Formula & Case & Method & Remark & Net W growth per cycle (300 °C) [atoms/nm²] & Net W growth per cycle (400 °C) [atoms/nm²] \\
\hline
thermal ALD of W on W(110) from WCl6, then SiH4 & doses: 10 Pa for 2 s then 100 Pa for 10 s, with 5 s purges & a mean-field microkinetic model on rev-vdW-DF2 (worse than guessing on published processes) & this model missed its lab check; some by-products' volatility is assumed; by-products leave only because the model's crowding weakens their binding; self-limited growth & 0.59 & 3.9 \\